First-principles data

Co₅NiMoTi (space group Pmm2, #25) / r2SCAN (remark: doubtful) / reflectance R at λ = 589 nm 61.72 % / refractive index n (λ = 589 nm) 4.711 / absorption index k at 589 nm 4.075 / refractive index n (λ = 193 nm) 0.882 / absorption index k at 193 nm 2.252
Ag₄TeO₅ (space group I4/m, #87) / r2SCAN (remark: doubtful: the gap is so narrow that the bands may be crossed or inverted) / theoretical minimum direct band gap 0.264 eV
ordered PbMgS₀.₅Se₁.₅ (space group P4mm, #99) / M06-SX / theoretical minimum direct band gap 1.722 eV
CoRh₅ (space group P-3m1, #164) / SevenNet-l3i5 (machine-learned potential) / E_form 0.03 eV/atom
PtNiNb₆ (space group Pm-3, #200) / LDA / DOS within ~0.2 eV of EF 1.118 states/eV per atom
C12H4F4At2O2 (space group P-1) / PET-MAD-S 1.6+D3(BJ) (machine-learned potential) / min. optical phonon freq. at Γ (imag. as negative) 30.21 1/cm
MnCuNaSe₂ (space group Cm, #8) / vdW-DF-C09 / max. atomic spin moment ms 4.110 μ_B
ULi₆O₆ (space group R-3m, #166), +2% uniaxial strain along [1-100] / HSE06 / theoretical minimum direct band gap 4.035 eV
ScCr2AlO6 (space group R3), +1.6% uniaxial strain along [0001] / LDA+U / mean atomic volume 9.6 Å3/atom
Bi₂W (space group I4/mcm, #140) / rev-vdW-DF2 / DOS within ~0.2 eV of EF 0.764 states/eV per atom
ZrBaN₂ (space group P4/nmm, #129), +3% uniaxial strain along [001] / HSE06 / average transverse strain -0.772 %
Ba2In2O5 (space group Ima2), +1% biaxial strain in the (001) plane / PET-OMat-S (machine-learned potential) / energy relative to the unstrained structure 1.830 meV/atom / mean in-plane stress σ∥ (positive = tensile) 1.632 GPa